DFT results

DFT-r2SCAN predicts that a Zn atom occupying a Ga lattice site (site 3 of 3) in monoclinic Ga$_3$Al$_3$N$_5$As (space group Cm) (16.7% Zn doping) (remark: doubtful) has an electronic density of states near the Fermi level (within about 0.4 eV) of 0.022 states/eV per atom.